DFT results

| compound | space group | case | method | remark | principal ¹H hyperfine value (smallest in size) [MHz] | principal ¹H hyperfine value (middle in size) [MHz] | principal ¹H hyperfine value (largest in size) [MHz] |
|---|---|---|---|---|---|---|---|
| o-hafnium oxide | Pca21 | complex formed by titanium incorporated on the hafnium sublattice and hydrogen at an interstitial site (Ti(Hf)–H(i)), charge 0, spin 1/2, about C1 symmetry, nucleus: H with 1 O at 0.97 Å, 1 Ti at 2.30 Å and 1 Hf at 2.43 Å, part of the defect, 2.3 Å from the atom with the most spin | DFT-HSE06 | the electron may be partly the host's own | -2.22 | -3.11 | 18.1 |